Computed values

When Si replacing As in monoclinic AsBePSn [Cc] is calculated with the study of a defect (r2SCAN, against HSE06's band edges), the energy of formation of the defect with the Fermi energy at the gap centre, in the growth limit that favours it is 1.64 eV.